Q: What does HSE06 give for monoclinic RuNi$_{2}$Cu$_{3}$ (Pm, No. 6)?
A: The theoretical band gap is 0.0 eV.

Q: What does GW (G0W0 from HSE06) give for monoclinic ScBiSb$_{2}$S$_{6}$ (Cm, No. 8)?
A: The theoretical band gap is 1.5 eV.

Task: estimate the r²SCAN result for tetragonal CeSiO$_{4}$ (I4$_{1}$/amd, No. 141).
Answer: theoretical band gap 1.8 eV

Task: estimate the HSE06 result for a thin film exposing the (100) face of FePt$_{2}$Ni$_{8}$ (around 12 Å in thickness, indices relative to the ordered structure's axes, outermost Pt exchanged for Co).
Answer: theoretical band gap 0.0 eV

Task: estimate the HISS+SOC result for the tetragonal Mg$_{2}$RhAu (110) surface (P4/mmm, No. 123) (t$_{film}$ = 9.1 Å).
Answer: theoretical band gap 0.0 eV

Task: estimate the PBEsol result for the (110) surface of WPd8 (I4/mmm) (11.6 Å film).
Answer: theoretical band gap 0.0 eV

Q: What does BEEF-vdW give for the (10-10) surface of Ca3ZnAl3Ge2 (P-62m) (18.1 Å film)?
A: The theoretical band gap is 0.0 eV.

Q: What does HSE12 give for tetragonal CaInAs (P4/nmm, No. 129)?
A: The theoretical band gap is 0.0 eV.